DFT results

Crystal  Symmetry  System  Method  Result
Ba₂O₆TiZr  #225  -  BLYP  calculated smallest direct gap 2.220 eV
MoS₂Se₂W  #8  (100) plane strained biaxially by +0.5%  GFN1-xTB (tight binding)  volume 18.4 Å³/atom
HfO₈TiV₂  #8  (010) plane strained biaxially by -1.2%  DFT (PBEsol)  longest distance from Hf to its first shell of neighbours 2.106 Å; strain normal to the (010) plane 0.801 %
Li₂NbO₆Sb  #148  +1.5% strain applied along the [0001] axis  DFT (PBE)  energy relative to the unstrained cell 1.340 meV/atom; uniaxial stress, positive in tension 2.641 GPa